Simulation summary

## amorphous HfO2 with 6.7 OH/nm², reaction O-[C3H9Si]* + ZrCl4 → O-ZrCl3* + [C3H9Si]Cl at a full inhibitor layer of (dimethylamino)trimethylsilane (bound by SiMe3(NMe2) + H* → SiC3H9* + C2H7N; 2.5 per nm²), 1.19 nm² cell
r2SCAN+rVV10 results
remark: not checked against measurements; one patch of a glass that a learned potential made
transition-state energy relative to the separated reactants: -0.01 eV
transition-state energy relative to the adsorbed state: 1.21 eV
adsorbed-product state energy with respect to the isolated reactants: -1.34 eV
ΔE, separated reactants → separated products: -0.98 eV